Crystal	System	Theory	Remark	Isotropic ³¹P hyperfine coupling constant [MHz]	b(³¹P) (A∥ = a + 2b) [MHz]
gallium phosphide (GaP)	P monovacancy (V_P), charge 0, spin 1/2, about Cs symmetry, nucleus: P with 4 Ga at 2.35 to 2.37 Å, 2.35 Å from the atom with the most spin, mean of 2 alike	r²SCAN on HSE06 geometries	this charge is never the stable one; the isotropic part lacks core polarization	83.4	12.1